First-principles data

According to MACE-MPA-0 (machine-learned potential), Zn3Ge5 [R-3m] (remark: doubtful: it relaxed to a cell whose proportions differ from the given one's by over 8%) has a ΔHf of 0.2 eV/atom.